DFT results

Task: estimate the r2SCAN result for BaSnV2O8 in P-3m1 (fixed BaTiV2O8 cell).
Answer: calculated direct gap Eg,dir 3.851 eV

Q: What does HSE12 give for PdSe2 (palladium diselenide) in P63/mmc?
A: The near-Fermi-level density of states (DOS, window half-width ≈ 0.2 eV) is 0.399 states/eV per atom.

Task: estimate the TPSS result for ordered Ga0.8Al0.2Sb in Cm (remark: doubtful: it includes the strain energy of another functional's geometry).
Answer: heat of formation -0.12 eV per atom

Task: estimate the HSE06 result for BaLi4Sb2 in R-3m (+2.25% shear strain between [0001] and [11-20]).
Answer: optical absorption threshold at 10 per micron 2.043 eV, 589 nm reflectivity 36.63 %, refractive index at a wavelength of 589 nm 3.945, absorption index k at 589 nm 0.670, refractive index at a wavelength of 193 nm 1.004 and absorption index k at 193 nm 1.960

Q: What does r2SCAN give for BaBiO3 in Pm-3m (at 6 GPa) (remark: doubtful: the cells may differ in a second way, such as a distortion that only some of them made, so their differences needn't come from the stated change)?
A: The near-Fermi-level density of states (DOS, window half-width ≈ 0.4 eV) is 0.131 states/eV per atom.

Task: estimate the PBEsol result for Ti2RuNiSb2 in I-42d.
Answer: conduction-band effective mass 0.97 m₀

Q: What does HSE06 give for UPt2P2 in P4/nmm?
A: The net magnetic moment μ is 0.47 μ_B/atom.

Task: estimate the TASK result for AuGaS2 in I-42d.
Answer: optical absorption threshold at 10 per micron 2.675 eV, 589 nm reflectivity 23.10 %, refractive index at a wavelength of 589 nm 2.829, absorption index k at 589 nm 0.231, refractive index at a wavelength of 193 nm 2.588 and absorption index k at 193 nm 1.213

Q: What does PET-OMat-S (machine-learned potential) give for TiNi2Zn in P4/mmm (remark: without LO-TO splitting)?
A: The highest Γ-point phonon frequency is 290 1/cm.

Q: What does r²SCAN+D3(BJ) give for Hf4ZrS8Te2 in C2/m (at 1.5 GPa)?
A: The near-Fermi-level density of states (DOS, window half-width ≈ 0.4 eV) is 0.153 states/eV per atom.

Q: What does MEAM (force field) give for Fe3Co in Immm (biaxial ε∥ = +3%, (010) plane)?
A: The V/N is 12.1 Å³/atom.

Task: estimate the PBEsol result for InCuFe2S4 in I-42m (biaxial ε∥ = +1.5%, (001) plane).
Answer: net magnetic moment μ 0.00 μ_B/atom

Q: What does PET-MAD-S 1.6 (machine-learned potential) give for Sc4AsSb2Bi in P2/m (external pressure of 1.5 GPa)?
A: The V/N is 24.1 Å³/atom.

Task: estimate the PBEsol result for LuAlB2O6 in R-3.
Answer: bulk elastic modulus 184 GPa

Task: estimate the PBEsol result for Sn4GaS8 in F-43m.
Answer: lowest zone-centre optic mode frequency (negative when imaginary) 44.70 1/cm

Q: What does r2SCAN give for MnFe5PtCo in Amm2 (external pressure of 5 GPa)?
A: The calculated Eg is 0.00 eV.

Q: What does PET-MAD-S 1.6 (machine-learned potential) give for CdZn3S2Te2 in R3m?
A: The VRH shear modulus G is 22.65 GPa, the polycrystalline Young's modulus (Hill) is 59.54 GPa, the C11 is 85.47 GPa, the C12 is 34.73 GPa, the C13 is 33.35 GPa and the C33 is 110.4 GPa.

Task: estimate the PBEsol result for Fe3GaN in Cmcm (biaxial ε∥ = +0.5%, (001) plane).
Answer: V/N 10.3 Å³/atom

Q: What does mBJ give for Mg3Nb2O8 in C2/m?
A: The calculated Eg is 5.00 eV.

Task: estimate the PET-MAD-S 1.6 (machine-learned potential) result for Pd5PbSb in P4/mmm.
Answer: heat of formation -0.38 eV per atom

Q: What does rVV10 give for SiSe (silicon monoselenide) in C2/m?
A: The Se-site bond length averaged over the 2 nearest neighbours is 2.345 Å.

Q: What does SCAN give for HgGaSe2 in I4/mcm?
A: The near-Fermi-level density of states (DOS, window half-width ≈ 0.2 eV) is 0.455 states/eV per atom.

Task: estimate the HSE06 result for Rb2CdPbTe4 in I-42m.
Answer: calculated Eg 0.86 eV

Task: estimate the PET-OMat-S (machine-learned potential) result for In3Al3P4As2 in P3m1 (biaxial ε∥ = +1%, (0001) plane).
Answer: V/N 24.8 Å³/atom